First-principles data

optB86b-vdW on r²SCAN geometries predicts that dissolved V in Ni2Si (space group Pnma) (rich limits set by the pure elements or spontaneous vacancies, ignoring other compounds) (remark: the same calculation in r2SCAN missed its lab check) has an activation energy for Ni-vacancy-mediated diffusion at equilibrium under Ni-rich conditions, referenced to the most stable site of 3.42 eV and an equilibrium activation energy Q for diffusion via Ni vacancies in the Si-rich limit, measured from its lowest-energy site of 1.82 eV.
r²SCAN on r²SCAN+rVV10 geometries predicts that a freestanding (101)-oriented tetragonal ZrO2 (P42/nmc) thin film with a thickness of 6 cation layers (indexed on a 3.6 × 3.6 × 5.2 Å cell, 1×2 cell, bare, doped with 1 Si for Zr per 91 Å² cell, dopants in the outermost cation layer) (remark: not checked against measurements) has a Si solution energy E_sol (α-cristobalite as source, monoclinic ZrO2 as by-product) of 0.639 eV per Si and a change in vacuum-level discontinuity on dopant incorporation (surface near the dopants minus remote surface) of 0.44 eV.
PW6B95-D3(BJ)//ωB97X-D3(BJ) gives the protonolysis reaction WO2Cl2(g) + HBr(g) → WO2BrCl(g) + HCl(g) (remark: the same calculation in ωB97M-V missed its lab check on activation energies) an enthalpy of activation at 298 K (singlet pathway, from separated reactants) of 49.4 kJ mol⁻¹.
transition-state theory with Eckart tunneling on PBE0-D3(BJ)//ωB97X-D3(BJ) predicts that the gas-phase ligand exchange Nb(CH3O)5 + SiH3N(CH3)2 → Nb(N(CH3)2)(CH3O)4 + SiH3OCH3 (remark: not checked against measurements; overstated, as the saddle lies below the reactants) has a log10 k_HPL at 100 °C (k in cm³/molecule/s) of -16.9, a log10 k_HPL at 200 °C (k in cm³/molecule/s) of -16.9, a log10 k_HPL at 300 °C (k in cm³/molecule/s) of -16.8 and a log10 k_HPL at 400 °C (k in cm³/molecule/s) of -16.7.
r²SCAN+rVV10 on rescaled rev-vdW-DF2 geometries predicts that interstitial H in the Ti(0001) subsurface (1.9 H atoms/nm², most stable site 2.15 to 4.3 Å deep) (remark: magnetic, but relaxed without spin) has a hydrogen absorption energy E_abs referenced to gas-phase 1/2 H2 (negative values are exothermic) of -0.62 eV.
r²SCAN on HSE06 geometries predicts that a pair made of Hf substituting for Al and an Al vacancy in α-Al2O3 (space group R-3c) (charge +2, spin 2, about C1 symmetry, nucleus: O with 3 Al at 1.90 to 2.05 Å, 2.84 Å from the atom with the most spin) (remark: the ground state is unsure) has a ¹⁷O quadrupole coupling constant of -11.1 MHz and a spin density integrated over the atom's Voronoi cell of 0.725 electrons.
HSE06 gives interstitial Pd in Dy2O3 (space group Ia-3) (remark: a lower state may be missing; less sure for a partly filled d or f shell; the host's gap may be too narrow; this method missed its lab check) a (+/0) CTL above the VBM of 2.95 eV, a (+/0) CTL below the CBM of 2.51 eV, a (0/2−) CTL above the VBM of 4.73 eV and a (0/2−) CTL below the CBM of 0.73 eV.
harmonic transition-state theory on optB88-vdW//rev-vdW-DF2 gives the reaction cyclo[C(CH3)CH2CH2CH2CH]* → cyclo[C(CH3)CH2CH2CHCH]* + H* on Al-terminated D023-ZrAl3(110) (remark: the same calculation in rev-vdW-DF2 missed its lab check on barriers) a log10 of the forward rate constant in s⁻¹ at 200 °C of 2.5, a log10 of the forward rate constant in s⁻¹ at 300 °C of 4.3, a log10 of the forward rate constant in s⁻¹ at 400 °C of 5.6, a log10 of the reverse reaction rate per site in s⁻¹ at unit coverages and 300 °C of 3.7 and a log10 of the reactive sticking coefficient at 300 °C of -5.3.
HSE06-D3(BJ)//r²SCAN+rVV10 predicts that the etch step (*O)SiF3 + H2O(g) → *OH + SiF3(OH)(g) (H2O breaking the last Si-O back bond; once the site has reacted with 2 HF) on low-cristobalite SiO2(101) with 4.9 NH2 per square nanometre (1.63 nm² cell) (remark: r2SCAN+rVV10 missed its lab check on barriers; the surface is metastable, as it has a lower form) has an activation energy from the adsorbed state of 1.28 eV, a transition-state energy relative to the separated reactants of 0.78 eV, an activation energy of the reverse reaction starting from the adsorbed products of 1.04 eV and an overall energy barrier (largest increase from any state to a subsequent one, including desorption) of 1.28 eV.
HISS + one-dimensional multiphonon theory with HSE06 coupling gives a pair made of In substituting for Zn and a Zn vacancy in OZn (net spin 2 μB at charge +1 and 1 μB at charge 0) (remark: from an extrapolated curve; such values missed their lab check badly, and real capture can be far faster) a hole capture cross section by direct multiphonon emission at room temperature for the defect in charge state 0 of 2.1e-14 cm².
r2SCAN gives Br in an interstitial position in CW (space group P-6m2) (Br takes a site of C and pushes that atom out, under 1 bar of Br2, if no compound forms) (remark: not checked against measurements; the small cell strains the interstitial, raising its energy) a log10 of the bromine solubility (atoms per host atom) at 100 °C of -151.9, a log10 of the bromine solubility (atoms per host atom) at 400 °C of -86.4 and a log10 of the bromine solubility (atoms per host atom) at 800 °C of -55.9.
r²SCAN+rVV10 gives the reaction O-H* + Zr(OtBu)4 → O-Zr(OtBu)3* + tBuOH (first ligand exchange) on monoclinic ZrO2(-111) hydroxylated to 4.5 bridging OH/nm² (1.33 nm² cell) (remark: includes a rearrangement of the surface) a ΔZPE_ads (pre-reaction state) of -0.03 eV.